Within G0W0 from r2SCAN, AlV(P2O7)2 in P-1, triclinic is found to have a bandgap calculated with G0W0 of 3.60 eV.

spinel ZnGa2O4 in Fd-3m was studied in DD-r2SCANH with spin-orbit coupling, where its lowest direct band-to-band transition energy minus band gap in DD-r2SCANH equals 0.19 eV.

The (10-11) surface of InZr3N2 in P63/mmc was studied in r²SCAN, where its surface energy γ equals 1.7 J m-2.

Within r²SCAN, HgZr4N3 in P63/mmc is found to have a net magnetization of 0.0 μB/atom.

LiAgZn4Al2O8 in P2_1/c, monoclinic was studied in HSE, where its computed band gap with SOC equals 2.78 eV.

Ca3ZnO4 in P63mc was studied in r²SCAN, where its computed VBM–CBM gap equals 2.5 eV.

Within NEVPT2, Mg4Sn5O14 in P-1, triclinic is found to have a position of the ³T_2(³F) band of Ni²⁺ of 0.87 eV, a d–d excitation energy to the ³T_1(F) state of nickel(II) of 1.49 eV and a Ni²⁺ ³T_1(P) band position of 3.13 eV.

The (10-10) surface of Sc2Re3Os in P63/mmc was studied in r²SCAN, where its surface energy γ equals 2.6 J m-2.

the Y2Ru2Sn(112) surface in Immm, orthorhombic was studied in r²SCAN (remark: on (112), next to Ru), where its DFT-r2SCAN reaction barrier for CH4 dissociation starting from the free molecule and clean surface equals 0.52 eV, its r2SCAN CH4* dissociation barrier equals 0.74 eV and its r2SCAN TS energy for CH4 dissociation relative to the gas-phase molecule and clean surface equals 0.52 eV.

the Ca3(PO4)2(10-1) surface in P2_1/c, monoclinic was studied in r²SCAN, where its surface energy γ equals 0.8 J m-2.

Within r²SCAN, FeNiB2 in Pmmn, orthorhombic is found to have an average volume per atom of 8 A^3/atom.

TlGa2(BO3)3 in P-62c, hexagonal was studied in r2SCAN+rVV10, where its conduction-band effective mass equals 0.74 m0.

Within r²SCAN, Ga8BiAs7 in F-43m, cubic is found to have a B0 of 67 GPa.

KTbGeSeS3 in P2_12_12_1, orthorhombic was studied in GGA-PBEsol, where its D_calc equals 4.12 g/cm3 and its energy relative to competing phases equals 5 meV per atom.

W4Si8N16F in P63/mmc was studied in r²SCAN, where its average volume per atom equals 11 A^3/atom.

CdZn2MnN16H32Cl8 in P2/m was studied in r2SCAN+rVV10, where its D_calc equals 2.44 g/cm3, its energy relative to competing phases equals 150 meV per atom and its crystal binding energy relative to isolated atoms equals 3.32 eV/atom.